Computed values

crystal, case, method, remark, Ga(attacked)–O(leaving) distance [Å], Ga···N separation of the attacked centre and the guest molecule's N [Å], distance between the attacking molecule's nitrogen and the transferring hydrogen [Å], distance between the leaving-group oxygen and the transferring hydrogen [Å]
InGaZnO4 with an amorphous structure, "reaction Ga-O + NH3 → Ga-NH2 + H-O of one molecule with one Ga-O bond, at one 2 Å bond picked for a low transition state, with the attacked Ga bonded to 5 O, and the leaving O to 2 Ga and 2 In at angles of 93°, 100° and 121° to the bond, in the product", r2SCAN+rVV10, a learned potential made the glass; other bonds change too; the attacked bond doesn't fully break, 2.46, 2.04, 2.05, 0.97
Ga2O3 with an amorphous structure, "reaction Ga-O + NH3 → Ga-NH2 + H-O of one molecule with one Ga-O bond, product state for one 1.78 Å Ga–O bond chosen for a low-energy transition state, attacked Ga bonded to 4 O, leaving O bonded to 2 Ga with a bond angle of 140°", r2SCAN+rVV10, a learned potential made the glass; other bonds change too; the attacked bond doesn't fully break, 1.96, 1.95, 2.22, 0.99